Calculated properties

## EuBiB2O6 in R-3
r2SCAN+rVV10 results
formation energy from the elements: -2.51 eV per atom

## Bi2LuO4Br in P4/mmm
vdW-DF-cx results
formation energy from the elements: -2.06 eV per atom

## SnSe (tin selenide) in P-3m1
r2SCAN+rVV10 results
formation energy from the elements: -0.37 eV per atom
expt.: SnSe (Pnma): formation enthalpy = -88.7 kJ/mol, or -0.46 eV/atom (298.15 K)

## orthorhombic perovskite MnCeO3
DFT (PBE) results
formation energy from the elements: -2.56 eV per atom

## Na2Mn2Cl7 (sodium manganese chloride) in C2/m
r2SCAN+U results
formation energy from the elements: -1.62 eV per atom

## Ca3Al2O6 (calcium aluminum oxide) in I4/mmm
r2SCAN meta-GGA results
formation energy from the elements: -3.25 eV per atom
expt.: Ca3Al2O6 (Pa-3): formation enthalpy = -3556.4 kJ/mol, or -3.3509 eV/atom (298 K)

## FeF6 in R-3
r2SCAN+U results
formation energy from the elements: -1.39 eV per atom

## PtGeBr6 in R-3
r2SCAN+rVV10 results
formation energy from the elements: -0.39 eV per atom

## Th2Se3S in P21
r2SCAN+rVV10 results
formation energy from the elements: -2.06 eV per atom

## Li-Sc-Pd compound LiScPd2 in Fm-3m
DFT (PBE) results
formation energy from the elements: -0.73 eV per atom

## TiMnI2Cl2 in P-3m1
r2SCAN+U+rVV10 results
formation energy from the elements: -1.33 eV per atom

## VFeSiO4 in C2/c
r2SCAN+U results
formation energy from the elements: -2.40 eV per atom